Computed values

GGA-PBE run on Al₂NiCo [P4/mmm], -1.2% isotropic strain within the (110) plane finished: strain normal to the (110) plane = 1.790 %